amorphous In-Ga-Zn oxide (In:Ga:Zn = 2:3:1), In atom (bonded to 5 O; to 6 O without the defect; 2.64 Å from the defect) at an O vacancy holding one H (charge +1; as H on metal; the missing O was bonded to 1 In, 2 Ga and 1 Zn; nearest metals Ga at 2.0 Å, Ga at 2.2 Å, Zn at 2.2 Å, In at 2.6 Å and Ga at 2.9 Å)
functional: r2SCAN meta-GGA
remark: such values missed their lab check, which had only other elements; a learned potential made the glass; includes a lasting rearrangement of the glass
quadrupole coupling C_Q of ¹¹⁵In: -167 MHz
field-gradient asymmetry η: 0.79

W at the coincidence interface of Ru(0001) with N-terminated TiN(111), one solute atom per 1.01 nm², matched at 16:13 surface cells, rotated by 13.9°, TiN strained by 0.3% and 0.3%
functional: RPBE
remark: the same calculation in r2SCAN missed its lab check; an idealized interface, with no sites tried inside the TiN
Rice-Wang change in the work of separation per solute atom (negative if embrittling) (solute on the Ru fracture surface): 0.47 eV

a-InGaZnO₄ at a low density of 5.53 g/cm³, Zn atom (bonded to 4 O at 1.93 to 2.00 Å), pristine, quenched model 7
functional: r2SCAN meta-GGA
remark: such values missed their lab check; a learned potential made the glass; the sign means little, as η is near 1
quadrupole coupling C_Q of ⁶⁷Zn: -17.4 MHz
field-gradient asymmetry η: 0.95

the reaction TiHCl* → TiH* + Cl* on N/Ti-terminated TiN(100)
functional: optB88-vdW//rev-vdW-DF2
remark: the same calculation in rev-vdW-DF2 missed its lab check
activation barrier from the adsorbed reactant: 1.55 eV